The etch step (*O)3TiF + H2O(g) → (*O)2TiF(OH)···*OH (H2O adding across the Ti-O back bond; Ti in place of the reacting Si atom) on OH-terminated SiO₂(101) (α-cristobalite, single silanols, 4.9 OH nm⁻²) (1.63 nm² cell) was studied in r2SCAN+rVV10, where its energy of the highest occupied state of the initial slab, referenced to vacuum equals -8.26 eV, its lowest unoccupied orbital energy of the initial slab on the absolute vacuum scale equals -3.30 eV and its Δμz per cell (TS − initial surface, z pointing out of the surface) equals 0.06 e Å.

Within r2SCAN+rVV10, Si(100)-(2×1):H (one H on each dimer atom) with 3.4 H per nm² replaced by Br (1.18 nm² cell) (remark: this method missed its lab check on level shifts) is found to have an energy of the slab's highest occupied electronic state, with the vacuum level at zero of -5.85 eV and a vacuum-aligned CBM energy of the slab of -4.46 eV.